With r²SCAN, we obtain for ZrTaGa (Imma) a density of states within about 0.2 eV of the Fermi level of 0.759 states/eV per atom, a Drude plasma energy (mean over directions) of 3.574 eV and a resistivity times mean free path, ρλ (mean over directions) of 14.31 10⁻¹⁶ Ω m².